Simulation summary

Crystal	Case	Method	Remark	ΔE_vac vs. the unmodified surface (referenced to the potential deep in the slab) [eV]
initially bare α-Al2O3(1-102), after replacing 1.6 O per nm² by 2 F each	1.22 nm² cell	r2SCAN+rVV10	a rebuilt layer, which a real surface needn't reach	0.63
Ge(100)-(2×1), with one Cl on each dimer atom, after adsorbing 18.8 O per nm²	1.28 nm² cell	RPBE//r2SCAN+rVV10	a rebuilt layer, which a real surface needn't reach; r2SCAN+rVV10 missed its lab check on level shifts	-0.20